Calculated properties

Ga₂Os (0 0 1) (Fddd, no. 70) (10.9 Å thick) was studied in WC (remark: doubtful: it includes the strain energy of another functional's geometry), where its surface energy equals 2.00 J m⁻². Within PBEsol, a substitutional Ag impurity at the Pd site (site 1 of 3) in ZnPd₄Ca₂Ge₃ (P4̄m2, no. 115) (site fraction 1/16) is found to have an electronic DOS in a window of about ±0.4 eV centered on the Fermi energy of 0.508 states/eV per atom. Within rMS-RPBEl, a substitutional In impurity at the Au site in GaAu₂MgBa (I4̄m2, no. 119) (site fraction 1/10) (remark: doubtful: it includes the strain energy of another functional's geometry) is found to have a substitutional energy of 0.76 eV. Os₂CeSi₂ (1 0 0) (I4/mmm, no. 139) (4.2 Å thick) was studied in r2SCAN, where its surface energy equals 2.29 J m⁻². The (100) surface of Si2GeSn (Ama2) (12.1 Å film, hydrogen-capped) was studied in HLE17, where its E_vac − E_CBM equals 4.72 eV. Zn₄CdSe₃Te₂ (0 1 0) (Imm2, no. 44) (8.4 Å thick) was studied in vdW-DF-C09, where its IP equals 5.20 eV. In₃IrCa₃Ge₂ (P6̄2m, no. 189) was studied in r2SCAN, where its E_form equals -0.63 eV/atom. Within WC, HgCdTe₂ (0 0 1) (Pnma, no. 62) (12.0 Å thick) is found to have an E_vac − E_CBM of 3.83 eV. A neutral Ga vacancy (11-fold site) in Mn3Ga4 (R-3m) (28-atom cell) was studied in LDA, where its electronic DOS in a window of about ±0.4 eV centered on the Fermi energy equals 0.597 states/eV per atom, its spin polarization near the Fermi level equals -38.68 %, its total magnetic moment per cell equals 31.6 μB and its largest single-site spin moment (m_max) equals 3.127 μB. Within PBEsol, the (110) surface of Ti3MoCu2 (P4/mmm) (6.7 Å film) is found to have an electronic DOS in a window of about ±0.2 eV centered on the Fermi energy of 1.296 states/eV per atom. Within r2SCAN+SOC, Ag₅Pd₂La₄ (0 0 1) (P2/m, no. 10) (8.9 Å thick) is found to have a WF of 3.71 eV. Within r2SCAN, the (11-20) surface of Sn3SeTe2 (P-3m1) (6.5 Å film) is found to have a surface energy of 0.45 J m⁻². Within BEEF-vdW, GaCu₂Pt₅ (1 0 0) (Pbam, no. 55) (13.4 Å thick) (remark: doubtful: it includes the strain energy of another functional's geometry) is found to have a surface energy of 1.73 J m⁻². A substitutional C impurity at the N site (next to 1 Hf and 5 Zr) in Zr₃HfN₄ (C2/m, no. 12) (25% C substitution) was studied in MGGAC, where its electronic DOS in a window of about ±0.4 eV centered on the Fermi energy equals 0.274 states/eV per atom. Ga₅Co₂La (Immm, no. 71) was studied in PBEsol, where its electronic DOS in a window of about ±0.4 eV centered on the Fermi energy equals 0.555 states/eV per atom, its G_H equals 48.53 GPa, its VRH Young's modulus equals 125.4 GPa, its Poisson's ratio from the Hill-averaged bulk and shear moduli equals 0.292, its polycrystalline longitudinal elastic wave velocity v_l equals 4.649 km s⁻¹ and its transverse wave speed c_T in a polycrystalline solid equals 2.519 km s⁻¹. Within GW (G0W0 from r2SCAN), Pd₂Ba₂SeS₃ (Pm, no. 6) is found to have a calculated bandgap of 0.97 eV. Within PBEsol, Zr₄Se₃S (C2, no. 5) is found to have an alloy formation enthalpy from the I41md parent compounds ZrS and ZrSe of 15.77 meV/atom. Within HSE06, a substitutional As impurity at the P site (site 1 of 2) in NaP₂SbS₆ (P2₁, no. 4) (site fraction 1/8) is found to have a substitutional energy of 0.94 eV. delta-Mn₂GeO₄ (0 1 0) (13.9 Å thick) was studied in PBEsol (remark: not the ground state; doubtful: the result may have an error that comes from the set-up or the analysis), where its largest single-site spin moment (m_max) equals 4.193 μB. Within PBEsol, a neutral Ta-site vacancy (next to 2 Mo and 6 W) in MoW₅Ta₆ (Immm, no. 71) (24-atom supercell) is found to have an electronic DOS in a window of about ±0.4 eV centered on the Fermi energy of 0.822 states/eV per atom. The neutral C interstitial in Cu₅Ru (C2/m, no. 12) (30-atom supercell) was studied in vdW-DF3-opt1, where its electronic DOS in a window of about ±0.4 eV centered on the Fermi energy equals 0.475 states/eV per atom. Al₂NP (R3m, no. 160) was studied in MACE-MPA-0 (machine-learned potential), where its B_0 equals 113 GPa. Within HSE06, a neutral Pt-on-Cu antisite (site 1 of 3) in Cu₃Pd₄Pt (Pmma, no. 51) (vs. pure elements, 32 atoms/cell) (remark: doubtful: it includes the strain energy of another functional's geometry) is found to have a formation energy of 0.25 eV. A substitutional C impurity at the N site (site 1 of 3) in Al₅BN₃As₃ (P3m1, no. 156) (site fraction 1/12) was studied in PBEsol, where its electronic DOS in a window of about ±0.4 eV centered on the Fermi energy equals 0.097 states/eV per atom.